{"formula": "ordered Sn0.2Ge0.8", "sg": "No. 160", "case": "-1.6% strain applied along the [0001] axis", "xc": "r2SCAN meta-GGA", "remark": "without LO-TO splitting", "top optical phonon [cm⁻¹]": 287}
{"formula": "Cu2SiO3", "sg": "No. 36", "case": "biaxially strained by +0.8% in the (100) plane", "xc": "r2SCAN+D3(BJ)", "lowest optical phonon at the zone centre (negative if imaginary) [cm⁻¹]": 56.05}
{"formula": "HfLaAs2", "sg": "No. 166", "xc": "DFT (PBEsol)", "lowest optical phonon at the zone centre (negative if imaginary) [cm⁻¹]": 101.9, "resistivity from phonons at 300 K (in the basal plane) [μΩ cm]": 20.75, "resistivity from phonons at 300 K (along c) [μΩ cm]": 22.37, "electron-phonon coupling constant λ": 0.310, "electrons' mean free path at 300 K [nm]": 8.012}
{"formula": "Zn3Ir3Mg2", "sg": "No. 38", "xc": "PET-MAD-S 1.6 (machine-learned potential)", "lowest optical phonon at the zone centre (negative if imaginary) [cm⁻¹]": 72.27}